First-principles data

chromium rhodium arsenide CrRhAs<sub>2</sub> (space group No. 26) by r²SCAN -> resistivity times mean free path along worst axis 28.8 ×10⁻¹⁶ Ω m², spin polarisation of current -8 %
francium gold sulfide FrAu<sub>3</sub>S<sub>2</sub> (space group No. 164) by HSE06 -> computed band gap 2.70 eV
Ba3Sc2F12 (space group P4/mbm) by r²SCAN shifted to the HSE06 gap -> refractive index at 589 nm (across c) 1.55, refractive index at 589 nm (along c) 1.56
hafnium antimonide Hf<sub>5</sub>Sb (space group No. 12) by r²SCAN -> states at the Fermi level 0.75 per eV per atom